First-principles data

The reaction nPrCOOH → C4H7O2* + H* (by C-H scission; nPrCOOH = butanoic acid) on bare Mo(110) surface (1.12 nm² cell) was studied in r2SCAN+rVV10, where its C–H separation at the saddle point for the bond that breaks equals 1.53 Å and its lower limit of the transition-state imaginary frequency equals 973 cm^-1.